r2SCAN+rVV10 run on NaAs4O6Br (space group Pnma) finished: electron effective mass m* (in-plane) = 0.85 m0, density-of-states mass of conduction electrons = 1.7 m0, CB effective density of states at 300 K = 5.5e+19 cm⁻³, energy separation to the next conduction band = 0.00 eV, hole effective mass = 1.8 m0, in-plane mh* = 1.3 m0
r²SCAN run on RhAuZn (space group P63/mmc) finished: bulk modulus B0 = 173 GPa
r²SCAN run on GdPtSn (space group P-62m) finished: magnetic moment = 2.40 μB per atom
r2SCAN+rVV10 run on Li2(OH)Cl (space group P4mm) finished: O–H nearest-neighbor distance = 0.97 Å, Li–O nearest-neighbor distance = 1.97 Å, Li–Cl nearest-neighbor distance = 2.48 Å
r²SCAN run on La3AuGa3 (space group C2/m) finished: orbital-resolved DOS at EF for La 5d (eV⁻¹ per La atom) = 0.62, orbital-resolved DOS at EF for La 4f (eV⁻¹ per La atom) = 0.078, orbital-resolved DOS at EF for Au 5d (eV⁻¹ per Au atom) = 0.076, orbital-resolved DOS at EF for Ga 4s (eV⁻¹ per Ga atom) = 0.014, orbital-resolved DOS at EF for Ga 4p (eV⁻¹ per Ga atom) = 0.47
r2SCAN+rVV10 shifted to the HSE06 gap run on C12H6MnN2O4 (space group C2/c) finished: refractive index approximately perpendicular to (001) at a wavelength of 589 nm = 1.59, index of refraction along b at a wavelength of 589 nm = 1.90, RI at 589 nm (vibration direction 9° from a) = 2.00
r²SCAN run on Y2ZrCu4Si4 (space group Immm) finished: occupation n_3p per Si atom = 3.3, Si 3p-band center vs. EF (occupied states) = -3.34 eV
r²SCAN run on Y4Co3C5 (space group C2/m) finished: enthalpy of formation = -0.34 eV/atom